Calculated properties

formula; space group; method; largest local moment [Bohr magnetons]; J_s [T]; spin polarization ratio at the Fermi energy (absolute value) [%]; energy gain of the FM state over the most stable alternative spin configuration [meV per magnetic atom]
MnFe8P; P63/mmc; r2SCAN; 2.85; 2.31; 21; 25
NiGaTe2; I-42d; r²SCAN+rVV10; 0.37; 0.06; 26; 5